Simulation summary

| Formula | Case | Theory | R(Si-Si) in the transition-state geometry, new bond [Å] | d(Cl–Si) at the TS (bond formed) [Å] | d(Si–Cl) at the TS (bond cleaved) [Å] | Lower-bound estimate of the transition structure's imaginary frequency [cm⁻¹] |
|---|---|---|---|---|---|---|
| otherwise H-covered Si(001)-2×1 with rebonded SB steps | reaction SiHCl3(g) → SiHCl2* + Cl* (dissociative adsorption) at two neighbouring rebonded atoms at a step's foot (bare Si and bare Si), 4.73 nm² cell | r2SCAN+rVV10 | 2.90 | 3.35 | 2.07 | 212 |